DFT results

## Cu2GaSbSe4 (I-42m)
r2SCAN results
remark: doubtful: the gap is so narrow that the bands may be crossed or inverted
calculated smallest direct gap: 0.668 eV

## Sc2O2Te (P-3m1)
PBEsol results
remark: without LO-TO splitting
highest zone-center phonon: 469 cm-1

## Zr3Mn3Co3Si2Ge (Imm2)
r2SCAN+rVV10 results
remark: doubtful: it includes the strain energy of another functional's geometry
formation energy: -0.30 eV/atom

## scheelite-type barium tungstate, -1% (001) biaxial strain
optB88-vdW results
energy relative to the unstrained cell: 1.266 meV/atom
mean in-plane stress, positive in tension: -1.216 GPa